Task: estimate the r2SCAN+rVV10 result for a C atom (in a molecule with no bond to the surface; bonded to 3 H and S) of intact adsorbed MeSO3H on amorphous HfO2 with 6.7 OH per nm² (coverage 0.84 per nm²) (remark: one small patch, and a learned potential made the glass; at best metastable, as a reacted form is lower).
Answer: bond length d(C-H) 1.09 Å, bond length d(C-S) 1.77 Å and height relative to the topmost heavy atom of the surface before adsorption 0.1 Å